Task: estimate the PBEsol result for the (100) Mn3B4 surface (space group Immm, orthorhombic) (5.8 Å thick film).
Answer: E_vac − E_F 4.87 eV

Task: estimate the HISS result for the (110) ordered InP0.5Sb0.5 surface (space group I-42d, tetragonal) (8.8 Å thick film).
Answer: theoretical E_g^dir 1.880 eV

Task: estimate the r2SCAN result for the (100) V7W2Mo2 surface (space group C2/m, monoclinic) (10.8 Å thick film).
Answer: electronic density of states near the Fermi level (within about 0.2 eV) 1.067 states/eV per atom

Q: What does WC give for Ag at the Pt position in Mo5RuPtAl (space group Pmm2, orthorhombic) (1 of 4 replaced)?
A: The electronic density of states near the Fermi level (within about 0.4 eV) is 0.626 states/eV per atom.